{"compound": "B hopping along Si³⁺-Si³⁺-O at a Si(001)/SiO2 interface, model B (entry 68: Si-Si 2.26 Å, Si-O-Si 167°) with charge +1", "method": "hybrid DFT (HSE06)", "net energy change on hopping [eV]": -2.31, "diffusion barrier [eV]": 1.34}